Computed values

- Sc2ZnPb [P4/mmm], +3% uniaxial strain along [100]: TPSS DOS near EF (about ±0.2 eV) 0.657 states/eV per atom, mean carrier speed at the Fermi energy 3.109 10⁵ m/s
- Ga2S2Te [I41md], at 2 GPa: PBE+D3 volume 24.4 Å³/atom
- Ge₃C₅ [P-43m, #215]: DFT-PBEsol (remark: without LO-TO splitting) highest-frequency Γ mode without LO–TO splitting 835 cm⁻¹
- WCS [C2/m, #12], pressure: 10 GPa: DFT (LDA) DOS near EF (about ±0.2 eV) 0.383 states/eV per atom
- ordered In₀.₆Ga₀.₄P₀.₆As₀.₄ [Imm2, #44]: DFT (LDA) conduction-band effective mass 0.03 m₀
- ZrGe2N4 [R3m], +3% uniaxial strain along [0001], other dimensions held: DFT-HSE06 computed bandgap energy 1.77 eV
- Zn₂PCl [P3m1, #156], (0001) plane strained biaxially by -2.4%: DFT (LDA) computed bandgap energy 0.00 eV
- Sc2O3 [R-3c], -3% uniaxial strain along [1-100], other dimensions held: rev-vdW-DF2 E_strained − E_unstrained 11.07 meV per atom, uniaxial stress (tension positive) -10.29 GPa
- Fe2CoNi2 [R-3m]: MACE-MPA-0 (machine-learned potential) (remark: without LO-TO splitting) highest-frequency Γ mode without LO–TO splitting 250 cm⁻¹
- ordered Si₀.₅Ge₀.₅ [P3m1, #156], under uniaxial strain of -1% in the [0001] direction: PET-OMAD-S (machine-learned potential) lowest ω_opt(Γ) (< 0 if imaginary) 58.68 cm⁻¹
- YAlS3 [Imma]: revPBE computed bandgap energy 1.30 eV
- titanium vanadium oxide TiVO₄ [Pmn2₁, #31], strained +2.25% in shear between [001] and [100]: DFT (LDA) total magnetic moment per atom 0.17 μB/atom